At the DD-PBE0 on HSE06 geometries level, O-site F next to Zr-site Sr in monoclinic zirconium oxide (space group P21/c) (charge 0, spin 1/2, on the O site with 3 Zr at a mean 2.09 Å, about C1 symmetry, nucleus: Zr with 7 O at 2.03 to 2.44 Å, 2.05 Å from the atom with the most spin) (remark: this charge is never the stable one) shows a ⁹¹Zr nuclear quadrupole coupling constant (NQCC) of 30.0 MHz and a spin density integrated over the atom's Voronoi cell of -0.016 electrons.